Formula	Symmetry	Case	Method	Result
intermetallic Pd3CuZn4	P4/mmm	(104) face	RPBE	energy of hydrogen adsorption with the revised Perdew–Burke–Ernzerhof (RPBE) functional -0.06 eV
YAl26P27	F-43m	-	B3LYP	formation energy from the elements -0.95 eV atom⁻¹
TiO(SO4)	C2/c	-	DFT (r2SCAN)	net magnetization 0.00 Bohr magnetons per atom
Sr6VO8 (strontium vanadium oxide)	Fm-3m	-	hybrid DFT (HSE06)	calculated minimum direct band gap 3.03 eV
Ag8Cd15Al8IrO32	I-4	-	DFT (r2SCAN)	mean atomic volume 14.1 A^3/atom
ZnBe3Te4	P-43m	start: r²SCAN	GW (G0W0 from r2SCAN)	calculated bandgap energy 3.14 eV
BaTi5O11 (barium titanium oxide)	P21/c	rubidium on the barium site	the study of a defect (r2SCAN, against HSE06's band edges)	ΔEf of the defect at midgap under optimal growth conditions for its formation 0.79 eV
HfTi2C (hafnium titanium carbide)	Cmmm	-	DFT (r2SCAN)	shear modulus G 77 GPa; E 194 GPa
La2SnO5 (lanthanum tin oxide)	Pnma	-	hybrid DFT (HSE06)	calculated minimum direct band gap 4.70 eV; calculated density 6.08 g/cm³; energy relative to the most stable decomposition products 34 meV atom⁻¹
V36Rh17SiC18	P-6m2	-	DFT (r2SCAN)	calculated density 7.77 g/cm³; energy relative to the most stable decomposition products 30 meV atom⁻¹; E_coh 6.14 eV atom⁻¹; DOS at EF 0.72 per eV per atom
MgTe	F-43m	(110) surface, against: CdTe	band alignment in G0W0 (on r2SCAN's bands)	IP (G0W0) 7.28 eV; depth of the G0W0 quasiparticle conduction band edge below the vacuum level 3.16 eV; E_CBM − E_CBM(CdTe) for the most stable facet in G₀W₀ 1.33 eV; one-shot GW hole barrier ΔEv from CdTe for the most stable surface 0.98 eV; G0W0 limiting barrier height from CdTe 0.98 eV
CdZnSi2P4	I-4	vanadium on the silicon site	the study of a defect (r2SCAN, against HSE06's band edges)	ΔEf of the defect at midgap under optimal growth conditions for its formation 1.45 eV; defect formation energy at mid-gap on the lowest-energy site under the most favorable growth conditions 1.45 eV
TaMoTe4 (tantalum molybdenum telluride)	Pmn21	-	r2SCAN+rVV10	calculated density 8.36 g/cm³; energy relative to the most stable decomposition products 6 meV atom⁻¹; E_coh 4.42 eV atom⁻¹; DOS at EF 0.38 per eV per atom
Gd2Ge2O7	P1	-	DFT (r2SCAN)	shear modulus G 48 GPa; E 126 GPa
BaCdGeTe4	Ama2	-	hybrid DFT (HSE06)	calculated bandgap energy 1.29 eV
Fe13Ge2 (iron germanide)	C2/m	-	DFT (r2SCAN)	net magnetization 2.22 Bohr magnetons per atom